First-principles data

PtMoNb$_2$ [P4/mmm] was studied in AM05, where its volume per atom equals 16.4 Å³ per atom. Within PET-OMAD-S (machine-learned potential), SrSe3 [Pc] is found to have a formation energy from the elements of -0.99 eV atom⁻¹. Within HSE06 hybrid DFT, CoNi2Ga [P4/mmm] is found to have a magnetic moment of 0.71 μB per atom. Zn$_2$Ni [P$\bar{3}$m1] was studied in HSE06 hybrid DFT, where its formation energy from the elements equals -0.05 eV atom⁻¹. Within vdW-DF-cx, Ge5SSe3Te [I4mm] is found to have a directional harmonic mean hole mass ⟨1/m$_h$*⟩⁻¹ of 0.108 m₀. Y6WO12 [R-3] (+3% biaxial strain in the (11-20) plane) was studied in PET-MAD-S 1.6 (machine-learned potential), where its strain-induced change in total energy equals 17.73 meV atom⁻¹ and its mean in-plane stress (negative in compression) equals 6.736 GPa. Ta$_3$Hf$_2$N$_4$ [P$\bar{3}$m1] was studied in SevenNet-0 (machine-learned potential), where its minimum optical phonon frequency ω$_{min}$ at the Γ point (imaginary modes negative) equals 34.40 cm⁻¹. Within r2SCAN meta-GGA, LuRhF6 [R-3] is found to have a formation energy from the elements of -3.05 eV atom⁻¹.